DFT results

Compound  Symmetry  Functional  Surface formation energy [J/m^2]
tetragonal Sr3CaHf4O12(100) slab  #123  r2SCAN  1.17